{"formula": "β-Si3N4(0001) with 6.0 NH2 and 6.0 NH per nm²", "case": "reaction B-N-H* + BCl3 → B-N-BCl2* + HCl (next cycle's ligand exchange; following N-H* + BCl3 → N-BCl2* + HCl and then N-BCl2* + NH3 → N-BCl(NH2)* + HCl and then N-BCl(NH2)* + NH3 → N-B(NH2)2* + HCl; the grafted B is bonded to one NH of the surface), 1.50 nm² cell", "xc": "HSE06-D3(BJ)//r²SCAN+rVV10", "remark": "r2SCAN+rVV10 missed its lab check on barriers", "activation energy Ea measured from the adsorbed state [eV]": 0.35, "barrier height measured from the separated reactants [eV]": -1.30, "reverse barrier from the adsorbed products [eV]": 0.25, "overall activation energy (maximum energy increase from any state to any later state, including desorption) [eV]": 0.93}
{"formula": "α-cristobalite SiO2(101) with 4.9 single silanols per nm²", "case": "reaction O-Sb(OEt)2* + H2O + H2O → O-Sb(OH)(OEt)* + EtOH + H2O (co-reactant's ligand exchange; following O-H* + Sb(OEt)3 → O-Sb(OEt)2* + EtOH; the grafted Sb is bonded to one O of the surface), 1.63 nm² cell", "xc": "rev-vdW-DF2//r²SCAN+rVV10", "remark": "r2SCAN+rVV10 missed its lab check on barriers", "Ea from the adsorbed state [eV]": 0.76, "ETS − E(separated reactants) [eV]": -0.52, "reverse barrier from the adsorbed products [eV]": 0.07, "overall activation energy, largest rise from any state to a later one, with desorption included [eV]": 1.53}
{"formula": "(111) surface of germanium with one H atop every top-layer Ge atom", "case": "etch step I(g) → I (on its neighbour Ge), with the surface's Ge-Ge parted (the first reaction of I• near the Ge-Ge back bond of (*Ge)GeI3; once the site has reacted with 2 HI), A = 1.25 nm² per surface cell", "xc": "HSE06-D3(BJ)//r²SCAN+rVV10", "remark": "this method missed its lab check on barriers; a barrierless path may exist; another bond may react more easily; its electronic state is in doubt; semilocal DFT tends to lower or remove radicals' barriers", "Ea from the adsorbed state [eV]": 0.26, "reverse reaction barrier [eV]": 0.55}
{"formula": "clean germanium (001) surface with a 2×1 reconstruction", "case": "reaction SiH4(g) → SiH3* + H* (dissociative adsorption; SiH3 goes to the Ge atom and H to the B atom) at the two atoms of one dimer (bare Ge and bare B), lateral cell area of 2.56 nm²", "xc": "HSE06-D3(BJ)//r²SCAN+rVV10", "remark": "r2SCAN+rVV10 missed its lab check on barriers; a higher saddle may lie on the way; the saddle covers only a later part of the step", "Ea (relative to the path's starting point) [eV]": 0.07, "ETS − E(separated reactants) [eV]": -0.67}
{"formula": "hydroxylated α-Al₂O₃(0001) with 5.1 terminal and 5.1 bridging OH per nm²", "case": "reaction O-H* + WF6 → O-WF5* + HF (first ligand exchange), lateral cell size 1.37 nm²", "xc": "r²SCAN+rVV10", "remark": "this method missed its lab check on barriers; a lower path may exist", "activation energy Ea measured from the adsorbed state [eV]": 0.84, "barrier height measured from the separated reactants [eV]": -0.22, "reverse barrier from the adsorbed products [eV]": 1.49, "overall activation energy (maximum energy increase from any state to any later state, including desorption) [eV]": 1.05}
{"formula": "hydroxylated monoclinic HfO2(-111), with 2.3 terminal OH and 2.3 bridging OH per nm²", "case": "reaction OH* + EtOH → OEt* + H2O (surface group's replacement), 1.31 nm² cell", "xc": "HSE06-D3(BJ)//r²SCAN+rVV10", "remark": "not checked against measurements; the barrier may be largely the molecule's release from another site; the saddle covers only part of the step", "activation energy Ea measured from the adsorbed state [eV]": 0.41, "barrier height measured from the separated reactants [eV]": -1.03, "reverse barrier from the adsorbed products [eV]": 0.05, "overall activation energy (maximum energy increase from any state to any later state, including desorption) [eV]": 1.40}
{"formula": "clean Al-adatom AlN(000-1)-(2×2) surface", "case": "reaction NH2N(CH3)2(g) → NH2* + N(CH3)2* (dissociative adsorption; NH2 goes to the N rest atom and N(CH3)2 to the Al adatom) at an adatom and the nearest rest atom (bare Al and bare N), lateral cell area of 1.00 nm²", "xc": "r²SCAN+rVV10", "remark": "this method missed its lab check on barriers", "Ea from the adsorbed state [eV]": 1.49, "ETS − E(separated reactants) [eV]": -1.01}
{"formula": "clean Si(001)-2x1, rebonded SB-stepped", "case": "reaction C2H2(g) → C2H2* (addition to dangling bonds; one C atom bonds to each site) at two neighbouring rebonded atoms at a step's foot (bare Si and bare Si), lateral cell area of 4.73 nm²", "xc": "rev-vdW-DF2//r²SCAN+rVV10", "remark": "r2SCAN+rVV10 missed its lab check on barriers; a barrierless path may exist; a higher saddle may lie on the way; a lower path may exist; a structure isn't fully relaxed; its electronic state is in doubt; the saddle may be that of another motion; the steps were kept buckled, though a level form with spins is lower in some methods; the surface has already gained unpaired spins", "Ea from the adsorbed state [eV]": 2.11}
{"formula": "bare InAs(110)", "case": "etch step (*As)(*Br)InBr2 → the surface without it + InBr3(g) (InBr3 leaving; once the site has reacted with 3 Br2), 1.57 nm² cell", "xc": "HSE06-D3(BJ)//r²SCAN+rVV10", "remark": "not checked against measurements; a lower path may exist; no saddle was found", "forward activation energy [eV]": 1.67}
{"formula": "uncovered MgO(100) surface", "case": "reaction WF6 → WF5* + F* (dissociative adsorption), lateral cell area of 1.41 nm²", "xc": "r²SCAN+rVV10", "remark": "this method missed its lab check on barriers", "Ea from the adsorbed state [eV]": 1.38, "ETS − E(separated reactants) [eV]": -0.92, "Ea,rev [eV]": 2.32}
{"formula": "SrF₂ (111)", "case": "ligand transfer F* + AlCl(CH3)2 → CH3* + AlFCl(CH3), which hands CH3 to a top Sr atom (originally bonded to 7 F), A = 1.29 nm² per surface cell", "xc": "rev-vdW-DF2//r²SCAN+rVV10", "remark": "r2SCAN+rVV10 missed its lab check on barriers; a higher saddle may lie on the way", "Ea from the adsorbed state [eV]": 2.42, "ETS − E_separated reactants [eV]": 0.73, "reverse barrier from the adsorbed products [eV]": 1.37, "overall energy barrier, desorption included (largest energy rise from any state to any later state) [eV]": 2.90}
{"formula": "otherwise clean pseudomorphic Si₀.₅Ge₀.₅(001)-2×1 on Si (−2.0% in-plane strain)", "case": "reaction Si2H5* → SiH2* + SiH3* (decomposition of an adsorbed fragment; the group's SiH3 moves to a surface Si atom that is two bonds from its site, and its Si atom bonds to a surface Ge atom that is two bonds from its site) at the two atoms of one dimer (Si-Si2H5 and Si-H), lateral cell area of 2.36 nm²", "xc": "HSE06-D3(BJ)//r²SCAN+rVV10", "remark": "r2SCAN+rVV10 missed its lab check on barriers; a lower path may exist; one random arrangement of the alloy; the reference surface isn't in its lowest form", "Ea (relative to the path's starting point) [eV]": 1.93}
{"formula": "amorphous GaF3", "case": "ligand transfer F* + TiCl4 → Cl* + TiFCl3, which hands Cl to a top Ga atom (originally bonded to 5 F), 1.39 nm² cell", "xc": "RPBE//r²SCAN+rVV10", "remark": "r2SCAN+rVV10 missed its lab check on barriers; a higher saddle may lie on the way; a ligand has nearly transferred in the adsorbed state; a lower path may exist; one site of one small amorphous model; the barrier may be largely the molecule's release from another site; the saddle may be that of another motion", "Ea from the adsorbed state [eV]": -0.06}
{"formula": "amorphous HfSiO₄ network", "case": "reaction Hf-O + CH3OH → Hf-OCH3 + H-O of one molecule with one Hf-O bond, at the bond with the lowest TS energy found", "xc": "PBE0-D3(BJ) on r²SCAN+rVV10 geometries", "remark": "barely checked against measurements; a learned potential made the glass; probably about 0.2 eV too low, to judge by coupled cluster on molecules; the search is unsure in glasses with a metal; includes the molecule's move from another atom, where it may react more easily", "activation energy relative to the molecule's lowest-energy state next to the bond [eV]": 0.41}
{"formula": "Ru(10-10) with 1.1×10¹⁴ Br/cm² on its terrace", "case": "etch step *Ru + *Br → RuBr(g) (the Ru is an adatom, and takes Br from the terrace), A = 0.92 nm² per surface cell", "xc": "RPBE//r²SCAN+rVV10", "remark": "not checked against measurements; another form of the site takes a further ligand with no barrier; its electronic state is in doubt; r2SCAN+rVV10's magnetism here may be an artefact", "forward activation energy [eV]": 0.38, "reverse barrier from the adsorbed products [eV]": 0.41}
{"formula": "pristine Al(111) surface", "case": "reaction Ti(NMe2)3* → Ti(NMe2)2* + NMe2* (further dissociation; following Ti(NMe2)4 → Ti(NMe2)3* + NMe2*; the grafted Ti is bonded to three Al of the surface), lateral cell area of 1.10 nm²", "xc": "rev-vdW-DF2//r²SCAN+rVV10", "remark": "not checked against measurements; a structure isn't fully relaxed", "activation energy barrier (Ea) [eV]": 0.70, "Ea,rev [eV]": 0.00}
{"formula": "adsorbate-free anatase TiO₂(001)", "case": "etch step NF3(g) → 2 F (each on 1 Ti) + NF (on 1 O), with the surface's Ti-O and Ti-O parted (NF3 breaking its N-F bond), A = 1.28 nm² per surface cell", "xc": "rev-vdW-DF2//r²SCAN+rVV10", "remark": "not checked against measurements; the surface is metastable, as it has a lower form", "Ea from the adsorbed state [eV]": 0.21, "ETS − E_separated reactants [eV]": -0.02, "reverse reaction barrier [eV]": 4.65, "overall activation energy, taken as the largest climb from any state to a later one [eV]": 0.21}
{"formula": "β2(2×4) reconstruction of otherwise bare GaAs(001)", "case": "reaction AsH2C(CH3)3(g) + Cl* → AsHC(CH3)3* + HCl(g) (exchange with a surface group; the molecule's H atom bonds to the surface group's Cl atom, and the rest of the molecule stays on the surface) at a surface Ga atom at the trench's edge, H on an adjacent As, 2.55 nm² surface cell", "xc": "RPBE//r²SCAN+rVV10", "remark": "not checked against measurements; a higher saddle may lie on the way; a lower path may exist; the barrier may be largely the molecule's release from another site", "Ea from the adsorbed state [eV]": 2.19, "ETS − E(separated reactants) [eV]": 2.12, "reverse barrier from the adsorbed products [eV]": 1.40}
{"formula": "hexagonal La₂O₃(0001) hydroxylated to 10.0 OH/nm²", "case": "reaction O-H* + Zr(NEtMe)4 → O-Zr(NEtMe)3* + HNEtMe (first ligand exchange), lateral cell area of 1.20 nm²", "xc": "r²SCAN+rVV10", "remark": "this method missed its lab check on barriers; crowded by its periodic images", "Ea from the adsorbed state [eV]": 0.21, "ETS − E(separated reactants) [eV]": -1.77, "reverse barrier from the adsorbed products [eV]": 0.43}
{"formula": "amorphous Zn₂SiO₄ network", "case": "reaction Zn-O + H2 → Zn-H + H-O of one molecule with one Zn-O bond, at the bond with the lowest TS energy found", "xc": "rev-vdW-DF2 on r²SCAN+rVV10 geometries", "remark": "barely checked against measurements; a learned potential made the glass; probably about 0.2 eV too low, to judge by coupled cluster on molecules; the search is unsure in glasses with a metal; reducing the cations instead may be far more favourable; the attacked bond doesn't fully break; a higher saddle may lie on the way", "activation energy relative to the molecule's lowest-energy state next to the bond [eV]": 0.27}
{"formula": "hydroxylated rutile-SnO₂(110) carrying 4.7 terminal OH nm⁻² and 4.7 bridging OH nm⁻²", "case": "reaction O-In(NMe2)2* + H2O → O-In(NMe2)(OH)* + HNMe2 (co-reactant's ligand exchange; following O-H* + In(NMe2)3 → O-In(NMe2)2* + HNMe2; the grafted In is bonded to one O and one OH of the surface), lateral cell area of 1.29 nm²", "xc": "r²SCAN+rVV10", "remark": "this method missed its lab check on barriers; sensitive to the slab's thickness; the starting fragment isn't quite the equation's", "Ea from the adsorbed state [eV]": 0.51, "ETS − E(separated reactants) [eV]": -0.51, "reverse barrier from the adsorbed products [eV]": 0.64, "overall activation energy, largest rise from any state to a later one, with desorption included [eV]": 0.90}
{"formula": "amorphous InGaZnO₄ with 6.9 OH/nm²", "case": "reaction O-In(acac)2* + H2O → O-In(OH)(acac)* + Hacac (co-reactant's ligand exchange; following O-H* + In(acac)3 → O-In(acac)2* + Hacac; the grafted In is bonded to two O of the surface), lateral cell area of 1.16 nm²", "xc": "RPBE//r²SCAN+rVV10", "remark": "r2SCAN+rVV10 missed its lab check on barriers; a higher saddle may lie on the way; one patch of a glass that a learned potential made", "ΔE‡ (largest minimum-to-saddle-point energy rise) [eV]": 1.26, "ETS − E(separated reactants) [eV]": 0.61}
{"formula": "bare (110) facet of GaP", "case": "etch step (*Br)2(*PH)GaBr → the surface without it + GaBr3(g) (GaBr3 leaving; once the site has reacted with 3 HBr), A = 1.25 nm² per surface cell", "xc": "r²SCAN+rVV10", "remark": "not checked against measurements; no saddle was found", "forward activation energy [eV]": 1.59}
{"formula": "HfF4(100)", "case": "ligand transfer F* + HCOOH → HCOO* + HF, which hands HCOO to a top Hf atom (originally bonded to 6 F), 1.52 nm² cell", "xc": "r²SCAN+rVV10", "remark": "this method missed its lab check on barriers", "Ea from the adsorbed state [eV]": 1.21, "ETS − E_separated reactants [eV]": -0.51, "reverse barrier from the adsorbed products [eV]": 0.69}
{"formula": "bare RuO2(110)", "case": "etch step CCl4(g) → CCl3 (on 1 Ru) + Cl (on 1 Ru), where the CCl3 is held only through its Cl, with no bond from its C to the surface (CCl4 breaking its C-Cl bond), 1.18 nm² cell", "xc": "rev-vdW-DF2//r²SCAN+rVV10", "remark": "not checked against measurements; its electronic state is in doubt; r2SCAN+rVV10's magnetism here may be an artefact", "Ea from the adsorbed state [eV]": 0.28, "ETS − E_separated reactants [eV]": -0.82, "overall activation energy, taken as the largest climb from any state to a later one [eV]": 0.34}
{"formula": "ScF3(100) at its fivefold site", "case": "ligand transfer F* + GeCl4 → Cl* + GeFCl3, which hands Cl to a top Sc atom (originally bonded to 5 F), 1.62 nm² cell", "xc": "ωB97M-V//r²SCAN+rVV10", "remark": "r2SCAN+rVV10 missed its lab check on barriers", "Ea from the adsorbed state [eV]": 0.56, "ETS − E_separated reactants [eV]": -0.28, "reverse barrier from the adsorbed products [eV]": 0.25, "overall energy barrier, desorption included (largest energy rise from any state to any later state) [eV]": 0.92}
{"formula": "bare monoclinic WO3(001)", "case": "etch step *OH + *OH → *O + H2O(g) (H2O forming from OH and a neighbouring OH; once the site has reacted with 2 HF), 1.08 nm² cell", "xc": "HSE06-D3(BJ)//r²SCAN+rVV10", "remark": "not checked against measurements; the initial surface may have a lower form", "forward activation energy [eV]": 0.79, "reverse barrier from the adsorbed products [eV]": 1.17}
{"formula": "clean rutile GeO₂(110) surface", "case": "etch step PF3(g) → F (on 1 Ge) + PF2 (on 1 O) (PF3 breaking its P-F bond), 1.07 nm² slab model", "xc": "RPBE//r²SCAN+rVV10", "remark": "not checked against measurements; sensitive to the slab's thickness", "Ea (from the adsorbed state) [eV]": 0.72, "energy of the transition state with respect to the infinitely separated reactants [eV]": 0.94, "Ea,rev [eV]": 1.28, "effective barrier (largest energy rise from an earlier to a later state along the pathway) [eV]": 0.94}
{"formula": "amorphous La₂Si₂O₇ network", "case": "reaction Si-O + HF → Si-F + H-O of one molecule with one Si-O bond, at the bond with the lowest TS energy found", "xc": "PBE0-D3(BJ) on r²SCAN+rVV10 geometries", "remark": "barely checked against measurements; a learned potential made the glass; probably about 0.2 eV too low, to judge by coupled cluster on molecules; the search is unsure in glasses with a metal; the molecule may have easier ways to react; the attacked bond doesn't fully break; includes the molecule's move from another atom, where it may react more easily", "activation energy relative to the molecule's lowest-energy state next to the bond [eV]": 0.04}
{"formula": "otherwise H-covered 4H-SiC(000-1)", "case": "reaction GeH4(g) → GeH3* + H* (dissociative adsorption) at two neighbouring top atoms (bare C and bare C), lateral cell area of 0.98 nm²", "xc": "rev-vdW-DF2//r²SCAN+rVV10", "remark": "r2SCAN+rVV10 missed its lab check on barriers; a lower path may exist; a spin crossing wasn't calculated; its electronic state is in doubt; the saddle covers only part of the step", "Ea from the adsorbed state [eV]": 0.07, "ETS − E(separated reactants) [eV]": -0.19, "Ea,rev [eV]": 3.97, "overall reaction barrier, maximum energy rise from any state to a subsequent state [eV]": 0.07}
{"formula": "m-ZrO₂(-111) (clean)", "case": "reaction ZnEt* → Zn* + Et* (further dissociation; following ZnEt2 → ZnEt* + Et*; the grafted Zn is bonded to one O of the surface), lateral cell area of 1.33 nm²", "xc": "r²SCAN+rVV10", "remark": "not checked against measurements; the saddle may be that of another motion", "activation energy barrier (Ea) [eV]": 2.17, "Ea,rev [eV]": 0.04, "overall reaction barrier, maximum energy rise from any state to a subsequent state [eV]": 2.17}
{"formula": "pristine Nb(110) surface", "case": "reaction H2O → OH* + H* (dissociative adsorption), lateral cell area of 1.23 nm²", "xc": "RPBE//r²SCAN+rVV10", "remark": "r2SCAN+rVV10 missed its lab check on barriers", "Ea from the adsorbed state [eV]": 0.26, "ETS − E(separated reactants) [eV]": 0.04, "Ea,rev [eV]": 2.30}